compound  space group  system  functional  remark  result
Ag at the Σ11 (113)[1-10] symmetric tilt grain boundary in fcc Cu  -  solute coverage of 1.18 nm⁻²  PBEsol  the same calculation in r2SCAN missed its lab check  segregation energy from its most stable site in bulk Cu (negative if bound) (most stable site) -0.25 eV
the reaction SiN* → N* + Si* on Al-terminated θ-CuAl2(001)  -  -  harmonic transition-state theory on rev-vdW-DF2  this method missed its lab check on barriers; the saddle has no imaginary mode on a rigid slab  log10 of the forward rate constant in s⁻¹ (200 °C) 8.9; log10 of the forward rate constant in s⁻¹ (300 °C) 9.7; log10 of the forward rate constant in s⁻¹ (400 °C) 10.2; log10 of the backward rate constant in s⁻¹ (300 °C, per site at unit coverages) 2.0
HZO (HfZrO₄)  No. 2  copper at an interstitial site (Cuᵢ), ordered alloy  HSE06  a lower state may be missing; this method missed its lab check on levels  zero phonon line (electron capture at charge +2) 3.02 eV; relaxation energy (electron capture at charge +2) 1.43 eV; mean phonon energy (electron capture at charge +2) 60 meV; classical barrier to nonradiative capture (electron capture at charge +2) 0.44 eV; emission peak if radiative (electron capture at charge +2) 1.58 eV; emission width at 300 K (electron capture at charge +2) 0.76 eV
amorphous In-Zn oxide (In:Zn = 1:2)  -  In atom (neighbours O at 2.05, 2.11, 2.15, 2.17 and 2.21 Å; nearest metal Zn at 2.99 Å; 2.37 Å from the defect) at an O vacancy (charge +2; the missing O was bonded to 3 In and 2 Zn; nearest metals Zn at 2.2 Å, In at 2.4 Å, In at 2.4 Å, Zn at 2.4 Å and In at 2.6 Å)  r²SCAN ΔSCF  not checked against measurements; a learned potential made the glass; without the cell's charged background, about 0.2 eV higher per unit of positive charge  core-level In 3d binding-energy shift (relative to its element's mean in the defect-free film) 0.21 eV
Mo(110)-(2×1) with 0.5 ML of O in threefold hollow sites  -  O atom (bonded to C, and to 2 Mo of the surface; O-C 1.19 Å, O-surface Mo 2.36 to 2.58 Å) of intact adsorbed W(CO)6, areal coverage of 0.89 per square nanometer  RPBE ΔSCF on r²SCAN+rVV10 geometries  its lab check passed, but had no case like this; at best metastable, as a reacted form is lower  core-level O 1s binding energy (from the Fermi level, calibrated to one measured line) 532.56 eV
aqueous cleavage of the Ge-N bond of Ge(OH)3-NHGeH3 (a cluster model of germanium oxynitride) by acid hydrolysis with H3O⁺  -  associative attack at 1 molar etchant, with 3 more water molecules included explicitly  ωB97M-V/SMD//B3LYP-D4  this method missed its lab check  Gibbs energy of the reactant complex relative to the separated reactants (25 °C) -9.2 kJ/mol; Gibbs energy of the first transition state relative to the separated reactants (Ge-O forms, 25 °C) -0.2 kJ/mol; Gibbs energy of the first intermediate relative to the separated reactants (adduct, 25 °C) -15.0 kJ/mol; Gibbs energy of the second intermediate relative to the separated reactants (adduct, 25 °C) 8.8 kJ/mol; Gibbs energy of the third transition state relative to the separated reactants (Ge-N breaks and 2 H transfers, 25 °C) 33.1 kJ/mol; Gibbs energy of the product complex relative to the separated reactants (25 °C) -41.6 kJ/mol
NH₃ adsorbate on Ru(0001) precovered with acetylacetonate (acac) at an areal density of 1.9 nm⁻²  -  1.59 nm² cell, acac: acetylacetonate  RPBE//rev-vdW-DF2  the same calculation in rev-vdW-DF2 missed its lab check on clean surfaces  adsorption energy (negative if bound) -0.75 eV
amorphous InGaZnO₄ with a low mass density of 5.24 g cm⁻³  -  In atom (neighbours O at 2.02, 2.07, 2.11 and 2.17 Å; nearest metal Zn at 3.25 Å; 4.5 Å from the defect) at an O vacancy (charge +1; the missing O was bonded to 1 Ga and 3 Zn; nearest metals Ga at 1.8 Å, Zn at 2.5 Å, Zn at 2.5 Å, Zn at 2.7 Å and Zn at 3.7 Å)  r2SCAN  not checked against measurements; a learned potential made the glass; this method's Ga and In couplings were 30 to 70% too small in two measured radicals; the isotropic part lacks core polarization; this form is never the stable one in HSE06  isotropic ¹¹⁵In hyperfine coupling 60.8 MHz; principal ¹¹⁵In hyperfine value (smallest in size) 59.6 MHz; principal ¹¹⁵In hyperfine value (middle in size) 59.9 MHz; principal ¹¹⁵In hyperfine value (largest in size) 62.8 MHz
amorphous In-Ga-Zn oxide (In:Ga:Zn = 2:3:1)  -  O atom (bonded to 2 Ga and 2 Zn; 3.18 Å from the defect) at an O vacancy (charge 0; the missing O was bonded to 1 In and 2 Ga; nearest metals In at 1.4 Å, Ga at 2.0 Å, Ga at 2.5 Å, Zn at 3.5 Å and Ga at 3.5 Å)  r2SCAN  not checked against measurements; a learned potential made the glass; with the core hole its sign may differ  initial-state O 1s binding-energy shift (relative to its element's mean in the defect-free film) 0.03 eV; initial-state O 1s binding-energy shift (relative to the same atom without the defect) -0.06 eV
Cu₂O(100) with 5.6×10¹⁴ cm⁻² bridging OH (copper native oxide model)  -  reaction O-H* + MoF6 → O-MoF5* + HF, 1.43 nm² slab cell, gas phase at 10 Pa  transition-state theory on rev-vdW-DF2//r²SCAN+rVV10  this method missed its lab check on sticking probabilities; a spin crossing wasn't calculated; a structure isn't fully relaxed; an electron probably moves on adsorption; the adsorbed molecule is an ion  log10 of the net rate per site in s⁻¹, ignoring competing reactions (150 °C) 4.1; log10 of the net rate per site in s⁻¹, ignoring competing reactions (250 °C) 4.2; log10 of the net rate per site in s⁻¹, ignoring competing reactions (350 °C) 4.0; log10 of the net rate per site in s⁻¹, ignoring competing reactions (450 °C) 3.8
gas-phase reaction Cr(hfac)3 + H2O → Cr(OH)(hfac)2 + Hhfac  -  hfac: hexafluoroacetylacetonato  transition-state theory on ωB97M(2)//PBE0-D3(BJ)  not checked against measurements; the saddle lies below the separated products; the barrier from the reactants' complex may be much higher  log10 of the rate per molecule in s⁻¹ under 100 Pa of the co-reactant (200 °C) -8.1; log10 of the rate per molecule in s⁻¹ under 100 Pa of the co-reactant (300 °C) -6.2; log10 of the rate per molecule in s⁻¹ under 100 Pa of the co-reactant (400 °C) -4.9
monoclinic hafnium dioxide  No. 14  nickel at an interstitial site (Niᵢ), charge -1, spin 1/2, about C1 symmetry, nucleus: Hf with 7 O at 2.10 to 2.26 Å and 1 Ni at 2.71 Å, 2.71 Å from the atom with the most spin  HSE06  this charge is never the stable one  net spin on the atom (in its Voronoi cell) 0.012 electrons; net d spin on the atom (in its PAW sphere) 0.014 electrons